Computed values

Crystal & Symmetry & observed & Method & Energy of formation [eV per atom] \\
\hline
In$_2$Se$_3$ & Cm & In2Se3 (phase not stated): formation enthalpy = -82 kcal/mol, or -0.711 eV/atom (298 K) & r2SCAN+rVV10 & -0.67 \\
Ti$_4$BiGd$_3$O$_{14}$ & P2$_1$ & - & r2SCAN+U & -3.33 \\